First-principles data

Al₃P₂Sb in P4̄m2 / WC (remark: doubtful: it includes the strain energy of another functional's geometry) / ΔHf -0.4 eV per atom
NbMo2 in Fd-3m / OFR2 / ΔHf 0.1 eV per atom
HfPbS₃Te in P3m1 / r2SCAN (remark: doubtful: it includes the strain energy of another functional's geometry) / ΔHf -0.9 eV per atom
NiTi₂W in P4/mmm / PBEsol / ΔHf -0.2 eV per atom
A15 GaV₃ in Pm3̄n / MACE-MPA-0 (machine-learned potential) / ΔHf -0.2 eV per atom
AlCa₂Ir₂Si in P4mm / WC / ΔHf -0.7 eV per atom
CrNa₂Te₄Ti in P2/m / MACE-MPA-0 (machine-learned potential) / ΔHf -0.7 eV per atom
GaNaSi in P6₃/mmc / LDA / ΔHf 0.0 eV per atom
AsGeNi₆ in P4/mmm / PBEsol / ΔHf -0.3 eV per atom
Al₃IrTi in P3m1 / PBEsol / ΔHf -0.5 eV per atom
MoNW in Imma / r²SCAN+SOC / ΔHf -0.2 eV per atom
AlAs₅Ga₂In₂ in R3m / PET-MAD-S 1.6 (machine-learned potential) / ΔHf -0.4 eV per atom
Sc2HfN2 in R-3m / LDA (remark: doubtful: it includes the strain energy of another functional's geometry) / ΔHf -1.9 eV per atom
Al₂As₃In₂P in R3m / r2SCAN / ΔHf -0.5 eV per atom
NiTa₂V₃ in R3̄m / PBEsol / ΔHf -0.2 eV per atom
SrPdTe in I41md / r2SCAN / ΔHf -1.3 eV per atom